Calculated properties

Sr2FePdO6 (R-3, #148)
functional: r²SCAN+U
percent change of axes for 1 percent of volume (a): 0.30
percent change of axes for 1 percent of volume (c): 0.39

Ag2BiO3 (Pnn2, #34)
functional: r2SCAN
percent change of axes for 1 percent of volume (a): 0.35
percent change of axes for 1 percent of volume (b): 0.05
percent change of axes for 1 percent of volume (c): 0.61

GdNi2Sn2 (P4/nmm, #129)
functional: r2SCAN
percent change of axes for 1 percent of volume (a): 0.36
percent change of axes for 1 percent of volume (c): 0.27

GdOs2CP (Cmcm, #63)
functional: r2SCAN
percent change of axes for 1 percent of volume (a): 0.47
percent change of axes for 1 percent of volume (b): 0.23
percent change of axes for 1 percent of volume (c): 0.29

MgNb2O6 (Pbcn)
functional: r2SCAN
percent change of axes for 1 percent of volume (a): 0.29
percent change of axes for 1 percent of volume (b): 0.43
percent change of axes for 1 percent of volume (c): 0.28

Sr4IrO6 (R-3c, #167)
functional: r2SCAN
percent change of axes for 1 percent of volume (a): 0.37
percent change of axes for 1 percent of volume (c): 0.25

chalcopyrite silver aluminum sulfide
functional: r2SCAN
percent change of axes for 1 percent of volume (a): 0.29
percent change of axes for 1 percent of volume (c): 0.42

Ta2Se3 (P21/m, #11)
functional: r2SCAN
percent change of axes for 1 percent of volume (a): 0.52
percent change of axes for 1 percent of volume (b): 0.27
percent change of axes for 1 percent of volume (c): 0.33

Sr2Cu2ZnO2S2 (I4/mmm)
functional: r2SCAN
percent change of axes for 1 percent of volume (a): 0.22
percent change of axes for 1 percent of volume (c): 0.57

CuRh2O4 (I41/amd, #141)
functional: r2SCAN
percent change of axes for 1 percent of volume (a): 0.10
percent change of axes for 1 percent of volume (c): 0.80

TiSn3O8 (Immm, #71)
functional: r2SCAN
percent change of axes for 1 percent of volume (a): 0.19
percent change of axes for 1 percent of volume (b): 0.40
percent change of axes for 1 percent of volume (c): 0.41

CaZnTi2O6 (C2/c, #15)
functional: r2SCAN
percent change of axes for 1 percent of volume (a): 0.33
percent change of axes for 1 percent of volume (b): 0.42
percent change of axes for 1 percent of volume (c): 0.24

YRu2 (P63/mmc, #194)
functional: r2SCAN
remark: In frozen waves, with the same functional and other k-points, the mode nearest to the one at 4i cm⁻¹ lies at 15, so that frequency is doubtful
percent change of axes for 1 percent of volume (a): 0.29
percent change of axes for 1 percent of volume (c): 0.42

Ge3As2Te6 (R-3m, #166)
functional: r²SCAN+rVV10
percent change of axes for 1 percent of volume (a): 0.19
percent change of axes for 1 percent of volume (c): 0.62

Pt3Ge (I4/mcm, #140)
functional: r2SCAN
percent change of axes for 1 percent of volume (a): 0.39
percent change of axes for 1 percent of volume (c): 0.23

Ca3TeO6 (P21/c)
functional: r2SCAN
percent change of axes for 1 percent of volume (a): 0.34
percent change of axes for 1 percent of volume (b): 0.28
percent change of axes for 1 percent of volume (c): 0.39